crystal & symmetry & case & functional & remark & isotropic ²⁹Si hyperfine parameter A_iso [MHz] & anisotropic ²⁹Si hyperfine constant b (A∥ = a + 2b) [MHz] \\
\hline
diamond cubic Si & - & Sn on a lattice site neighboring Ni at an interstitial site, charge +1, spin 1/2, about Cs symmetry, nucleus: Si with 4 Si at 2.34 to 2.47 Å and 1 Ni at 2.37 Å, 2.37 Å from the atom with the most spin, mean of 2 alike & HSE & sensitive to the k-mesh; the isotropic part lacks core polarization & 8.22 & -3.09 \\
3C-SiC & F4̄3m & Zn incorporated on the Si sublattice, 3C polytype, charge -1, spin 1/2, about C3v symmetry, nucleus: Si with 4 C at 1.84 to 1.90 Å, 4.93 Å from the atom with the most spin, mean of 3 alike & PBEsol on HSE06 geometries & the isotropic part lacks core polarization & -3.54 & -1.63 \\
β-Si3N4 & P63/m & interstitial Rh, charge 0, spin 1/2, about C1 symmetry, nucleus: Si with 4 N at 1.73 to 1.75 Å, 3.18 Å from the atom with the most spin & r2SCAN on HSE06 geometries & the isotropic part lacks core polarization & 2.46 & -0.41 \\
α-quartz SiO₂ & - & Ga incorporated on the Si sublattice neighboring S incorporated on the O sublattice, charge +2, spin 1/2, about C1 symmetry, nucleus: Si with 3 O at 1.58 to 1.60 Å and 1 S at 2.35 Å, 2.35 Å from the atom with the most spin & PBEsol on HSE06 geometries & the isotropic part lacks core polarization & 18.9 & 0.66 \\